| Crystal | Symmetry | Functional | Calculated minimum vertical gap between the valence and conduction bands [eV] |
|---|---|---|---|
| Na2NiF5 | C2/c | r2SCAN+U | 1.90 |